[DFT-HSE06] SnNb2O6 (C2/c), (001) surface, 11.1 Å film: E_surf = 0.6 J m⁻²
[PET-OMAD-S (machine-learned potential)] Au2PdMg4 (No. 166) (remark: without LO-TO splitting): ω_max(Γ) = 280 cm^-1
[HSE12s] (11-20) CoFe5 surface (No. 164), 4.0 Å film: electron work function = 4.8 eV
[DFT-r2SCAN] Sn3TiS5Se3 (No. 1), point defect Vac_S^{0} (site 5 of 5), 24-atom cell: electronic density of states near the Fermi level (within about 0.4 eV) = 0.127 states/eV per atom
[DFT-PBEsol] RhBa4As (No. 2): electronic density of states near the Fermi level (within about 0.4 eV) = 0.716 states/eV per atom
[DFT-HSE06] SnPb5S3Se3 (No. 156), point defect Sb_S (site 1 of 3), 1 in 9 (remark: doubtful): total spin moment per cell = 1 μB
[N12] NbVO5 (P21/m), (010) surface, 7.4 Å film: VBM depth below vacuum = 6.9 eV
[SevenNet-0 (machine-learned potential)] GaIn5P6 (No. 5): isotropic shear modulus μ (Hill approximation) = 28.00 GPa, Young's modulus (Voigt–Reuss–Hill average) = 72.33 GPa, Hill-averaged Poisson ratio = 0.291, Vickers hardness predicted by an empirical model = 4.229 GPa, polycrystalline longitudinal elastic wave velocity vl = 4.590 km s⁻¹, polycrystalline transverse sound velocity = 2.491 km s⁻¹
[rVV10] ZrHfS2Se2 (No. 156), point defect I_Se (site 4 of 4), 1 in 16 (remark: doubtful): total spin moment per cell = 0.273 μB, maximum local spin moment = 0.035 μB
[r²SCAN+SOC] (010) Ti3Ge surface (No. 63), 9.1 Å film: electronic density of states near the Fermi level (within about 0.2 eV) = 0.962 states/eV per atom
[r²SCAN+D3(BJ)-ATM] Sc4Ga2O (I4/mmm), (100) surface, 4.2 Å film: E_surf = 1.5 J m⁻²
[DFT-r2SCAN] AgPdSc (No. 107), point defect Pt_Pd, 1 in 9: a-axis lattice constant = 3.448 Å, lattice parameter c = 8.916 Å, average of the 14 shortest interatomic distances from the doping site = 3.041 Å, relative change in volume per atom = 0.057 %
[DFT (LDA)] ScNi2Ge3 (I4/mmm), (001) surface, 11.9 Å film: electron work function = 5.0 eV
[MS1] TiSn2O4 (No. 135), point defect P_Sn, 1 in 8 (remark: doubtful: it includes the strain energy of another functional's geometry): substitution energy = 0.4 eV
[rev-vdW-DF2] HfSnS4 (P-3m1), Al substituting for Sn, 16.7% Al: calculated width of the largest electronic gap close to EF = 0.590 eV, calculated occupied-unoccupied gap = 0.000 eV
[DFT-PBEsol] Mn2YSi2 (No. 139), point defect Cr_Mn, 1 in 10: a-axis lattice constant = 3.847 Å, lattice parameter c = 10.26 Å, average of the 4 shortest interatomic distances from the doping site = 2.355 Å, relative change in volume per atom = 0.365 %